Calculated properties

H/Si(001)-(2×1), H-covered everywhere but the reaction site, reaction SiH2Br2(g) → SiH2Br* + Br* (dissociative adsorption) at neighbouring atoms of two dimers in one row (bare Si and bare Si), 2.36 nm² cell | r²SCAN+rVV10 | R(Si-Si) in the transition-state geometry, new bond: 3.21 Å | transition-state interatomic distance of the Br–Si bond made in the reaction: 2.58 Å | transition-state interatomic distance of the Si–Br bond broken in the reaction: 2.32 Å | lower limit of the transition-state imaginary frequency: 29 cm-1